Calculated properties

RPBE gives C54 TiSi2 with Sb substituted on Si sites at the (131) twin boundary (one solute atom per 0.73 nm², with a the shortest axis and c the longest) (remark: not checked against measurements) a minimum segregation energy over all sites, relative to a substitutional site in bulk TiSi2 (negative if bound) of -0.03 eV.
rev-vdW-DF2 gives Cl substituting for Si at the coincidence interface of C54 TiSi2(001) with two sheets of graphene (one solute atom per 0.59 nm², matched at 1:4 surface cells, rotated by 0.1°, graphene strained by -2.8% and -3.4%, with a the shortest axis and c the longest) (remark: not checked against measurements; an idealized interface, with no sites tried inside the graphene) a minimum segregation energy over all sites, relative to a substitutional site in bulk TiSi2 (negative if bound) of -2.34 eV.
DFT-r2SCAN predicts that Mn substituting for Si at the coincidence interface of C54 TiSi2(001) with Si-terminated 3C-SiC(111) (substituting on the most open Si site, one solute atom per 0.59 nm², matched at 3:7 surface cells, rotated by 10.7°, SiC strained by 1.6% and 1%, with a the shortest axis and c the longest) (remark: not checked against measurements; an idealized interface, with no sites tried inside the SiC) has a bulk-to-segregation-site energy difference for the solute, substitutional in bulk TiSi2 as reference (negative = exothermic segregation) of -2.18 eV.
DFT-r2SCAN gives Ti substituting for Si at the metastable form of the coincidence interface of C54 TiSi2(001) with N-terminated TiN(111) (substituting for Si 0.7 Å from the interface plane, one antisite atom per 1.38 nm², matched at 7:19 surface cells, rotated by 4.2°, TiN strained by -3.1% and -3.6%, with a the shortest axis and c the longest) (remark: not checked against measurements; an idealized interface, with no sites tried inside the TiN; the clean interface may be only metastable) a bulk-to-segregation-site energy difference for the solute, substitutional in bulk TiSi2 as reference (negative = exothermic segregation) of -2.79 eV.
DFT-r2SCAN gives C substituting for Si at the coherent interface of C54 TiSi2(001) with O-terminated α-quartz SiO2(0001) (substituting for Si on the interface plane, one solute atom per 0.59 nm², matched at 1:1 surface cells, rotated by 0.1°, SiO2 strained by -2.9% and -3.4%, with a the shortest axis and c the longest) (remark: not checked against measurements; an idealized interface, with no sites tried inside the SiO2; the solute relaxes over 1 Å off that site) a bulk-to-segregation-site energy difference for the solute, substitutional in bulk TiSi2 as reference (negative = exothermic segregation) of -2.20 eV.
DFT-r2SCAN gives Ti substituting for Si at the metastable form of the coincidence interface of C54 TiSi2(001) with N-terminated wurtzite AlN(000-1) (substituting on the most open Si site, one antisite atom per 0.79 nm², matched at 4:9 surface cells, rotated by 0.1°, AlN strained by 2.5% and 1.9%, with a the shortest axis and c the longest) (remark: not checked against measurements; an idealized interface, with no sites tried inside the AlN; the clean interface may be only metastable) a bulk-to-segregation-site energy difference for the solute, substitutional in bulk TiSi2 as reference (negative = exothermic segregation) of -1.87 eV.